Formula & Space group & System & Functional & Remark & Result \\
\hline
VTe5 & Cmcm & - & BEEF-vdW & - & DOS within ~0.4 eV of E_F 0.357 states/eV per atom; spin polarization P close to the Fermi level 44.30 %; maximum local spin moment 1.275 μ_B \\
RhSn2 & Cmce & -2% uniaxial strain along [100] & hybrid DFT (HSE06) & doubtful: the average over energy may be far from the value at the Fermi level itself, and can even change the other way & DOS within ~0.4 eV of E_F 0.296 states/eV per atom \\